We ran rVV10 on Sc2O2ClBr in Pmm2 (remark: doubtful) and found that its directional harmonic mean hole mass ⟨1/mh*⟩⁻¹ is 1.743 mₑ.